## rock-salt SrS (Fm-3m), +0.5% [001] uniaxial strain
PBEsol on HSE06 bands+SOC results
direction-averaged μe at 300 K: 55.07 cm2/V·s
electron mobility parallel to the applied stress at 300 K: 55.63 cm2/V·s
average electron mobility perpendicular to the stress at 300 K: 54.78 cm2/V·s